Calculated properties

rev-vdW-DF2 predicts that the band of the Hf-N stretch of N bonded to two C and Hf (mixed with the rock of CH3 bonded to C; skeletal bend at N bonded to two C and Hf; 3 modes per cell) at the reacting site after the step Si-H* + Hf(NEtMe)4 → Si-Hf(NEtMe)3* + HNEtMe on Si(100)-(2×1):H with one H bonded to each Si of every dimer (1.2 nm² cell) (remark: the product may have lower forms) has a mean length of the stretching bonds of 2.017 Å.